DFT results

formula  system  functional  remark  atoms-in-molecules (AIM) charge on helium [e]  max. glass-atom displacement [Å]  strain energy E_strain of the host glass [eV]
a-SiO2 after densification  one He atom, at one cell's lowest site, centred 2.64 Å from the nearest atom of the undisturbed glass, closest contact He to O 2.68 Å, at rest  r2SCAN+rVV10  the glass is a bond-switching model  -0.02  0.04  0.00